Calculations on TlSeS2 in P1 with HSE06 yield a calculated bandgap energy of 1.32 eV.
With G0W0 with spin-orbit coupling, we obtain for Ta3YO9 in P21/m, No. 11 a calculated bandgap energy of 4.32 eV.